Compound & Space group & System & Method & Remark & Result \\
\hline
CdSnGe₂O₆ & #146 & in the MgSnGe₂O₆ lattice & r²SCAN+rVV10 & - & calculated VBM–CBM gap 1.99 eV \\
CsSnCl₃ & #62 & - & DFT-HSE06 & - & formation energy from the elements -1.51 eV/atom \\
Zr₂SnS₂Se₄ & #156 & - & DFT-r2SCAN & doubtful: it includes the strain energy of another functional's geometry & formation energy from the elements -1.25 eV/atom \\
In5P4As & Imm2 & - & DFT-r2SCAN & without LO-TO splitting & highest Γ-point phonon frequency 335 cm⁻¹ \\
LiAgAsCl6 & C2 & - & r²SCAN+SOC & - & formation energy from the elements -0.95 eV/atom \\
W2RuAl & Cmmm & - & PET-OMAD-S (machine-learned potential) & - & average volume per atom 14.8 A^3/atom \\
MgAl₂Se₄ & #227 & - & AM05 & - & bulk modulus 66 GPa \\
AuInTe₄ & #12 & -1.5% biaxial strain parallel to (001) & PET-OMat-S (machine-learned potential) & - & strain energy per atom 2.573 meV per atom; average in-plane stress (tensile positive) -0.843 GPa \\
Ti₅Ga & #65 & - & DFT-PBEsol & - & θD from elastic constants 394.8 K \\
Ga₅PAsSb₃ & #160 & -1.6% biaxial strain parallel to (101̄0) & DFT-PBEsol & - & minimum optical phonon frequency ω_min at the Γ point (imaginary modes negative) 33.43 cm⁻¹ \\
CdMg₂S₂Se & #160 & at 4 gigapascals & DFT-HSE06 & - & calculated Eg^dir 2.714 eV \\
Nb2Ni & I4/mcm & - & LDA (VWN) & - & calculated VBM–CBM gap 0.00 eV \\
Cs₂ScInI₄Br₂ & #2 & - & DFT-PBEsol & - & low-frequency dielectric constant 13.4 \\
Ti₂WCu & #123 & - & DFT (LDA) & - & average volume per atom 14.4 A^3/atom \\
AgBaF₃ & #221 & - & DFT (LDA) & doubtful: it includes the strain energy of another functional's geometry & formation energy from the elements -2.46 eV/atom \\
Ta₂TiMo₉ & #71 & - & DFT (LDA) & doubtful: it includes the strain energy of another functional's geometry & mixing energy relative to TiMo₃ and TaMo₃ in the Immm structure -3.996 meV per atom \\